First-principles data

PBEsol predicts that a molybdenum monophosphide(101̄0) slab (space group P6₃/mmc) (thickness t = 11.1 Å) has a WF of 4.82 eV. WC predicts that Y₂TaNbO₈ (space group C2) (remark: doubtful: it includes the strain energy of another functional's geometry) has a heat of formation of -3.31 eV/atom. Experimentally, the (110) surface of GaAs (F-43m) has an electron affinity of 4.07 eV (single crystal, (110) face, photoelectric threshold minus gap). r²SCAN predicts that a zinc-blende gallium monoarsenide(110) slab (space group F4̄3m) (thickness t = 8.0 Å) has a CBM depth below vacuum of 3.96 eV. LDA gives the neutral Al vacancy (site 2 of 3) in NbWAl₆ (space group Cmmm) (32-atom cell, μ_i = μ_i(pure element)) (remark: doubtful: it includes the strain energy of another functional's geometry) an E_form of 1.28 eV.